Computed values

Formula	Space group	Functional	Bulk modulus [GPa]
Cd4OSe3	P-43m	r2SCAN	61
ZnH3CPO4	R-3	r2SCAN	33
ReCrSrO6	P312	r2SCAN	103
Hg2AcO	P21/m	r2SCAN	53
ScDySb	P4/nmm	r2SCAN	75
SnLa3Te2	C2/c	r²SCAN+rVV10	56
Be2Ta3	P4/mbm	r²SCAN+rVV10	197
MnErSi	Pnma	r2SCAN	89
Mg3CaO4	Imm2	r2SCAN	120
TcMo7	P4/mmm	r2SCAN	277
CuHgTeI	Pmma	r2SCAN	28
BiGa2As	I-42d	r2SCAN	55